{"compound": "tetragonal In2CuSbSe2", "space_group": "I-4m2", "system": "at the lattice parameters of CuIn2AsSe2", "method": "PBEsol0", "calculated band gap [eV]": 1.03}